| formula | symmetry | theory | calculated energy gap [eV] |
|---|---|---|---|
| In$_2$Sc$_2$N$_3$F$_3$ | C2, No. 5 | PBEsol0 | 3.55 |
| AuInS2 | Pna21 | RS-DDH | 2.65 |